monoclinic strontium silver ruthenium oxide (Sr2Ag2RuO6) (C2/m)
functional: HSE
theoretical direct band gap: 0.69 eV

orthorhombic B13C2Na (Imma)
functional: HSE
theoretical direct band gap: 3.68 eV
theoretical band gap with SOC: 3.38 eV